Calculated properties

[GGA-PBE] hcp Sc in P63/mmc, at 4 GPa: electronic DOS in a window of about ±0.2 eV centered on the Fermi energy = 1.793 states/eV per atom, average Fermi velocity = 2.636 10⁵ m/s
[GGA-PBEsol] RuCu in P6̄m2: electronic DOS in a window of about ±0.2 eV centered on the Fermi energy = 1.208 states/eV per atom, average Fermi velocity = 3.630 10⁵ m/s, orientationally averaged unscreened plasma frequency = 7.310 eV, intraband plasma frequency ω_p (E ∥ ab) = 7.917 eV, Drude ħω_p (c-axis component) = 5.913 eV, ρ × λ (directional average) = 4.600 10⁻¹⁶ Ω m²